Crystal, Space group, Functional, Result
tetragonal LaPtGa, "I41md, #109", r²SCAN, density 9.52 g/cm³; density of states at the Fermi level 0.70 per eV per atom
triclinic FeTcF6, "P-1, #2", r2SCAN+U, maximum magnetic moment on an individual atom 3.48 μB; magnetic polarization J 0.11 T; energy of the lowest non-ferromagnetic order relative to the ferromagnetic state -29 meV per magnetic atom